Computed values

r2SCAN gives La replacing Sr in SrCsCO₃F [Amm2] (1 of 4 replaced) an energy of substitution of 1.82 eV.